DFT results

trigonal SbBN2 [P-3m1] by rev-vdW-DF2 => minimum optical phonon frequency ω_min at the Γ point (imaginary modes negative) 10.39 cm⁻¹
CdCl2 [R-3m] by vdW-DF-C09 => minimum optical phonon frequency ω_min at the Γ point (imaginary modes negative) 140.7 cm⁻¹
B2 MgAg, +3% uniaxial deformation along [110], cell otherwise fixed by EAM (force field) => minimum optical phonon frequency ω_min at the Γ point (imaginary modes negative) 207.9 cm⁻¹
orthorhombic TaVN2 [Pmm2] by PBEsol => minimum optical phonon frequency ω_min at the Γ point (imaginary modes negative) 244.0 cm⁻¹
cubic YPtBi [F-43m], ε_[001] = +0.8%, uniaxial by PBEsol => minimum optical phonon frequency ω_min at the Γ point (imaginary modes negative) 114.6 cm⁻¹
orthorhombic GeSi7 [Amm2] by GFN1-xTB (tight binding) => minimum optical phonon frequency ω_min at the Γ point (imaginary modes negative) 77.61 cm⁻¹
tetragonal BaAl2Te4 [I422] by rev-vdW-DF2 => minimum optical phonon frequency ω_min at the Γ point (imaginary modes negative) 28.57 cm⁻¹
tetragonal B3P2As [I-4m2], ε_[100] = +0.5%, uniaxial by GFN1-xTB (tight binding) => minimum optical phonon frequency ω_min at the Γ point (imaginary modes negative) 191.0 cm⁻¹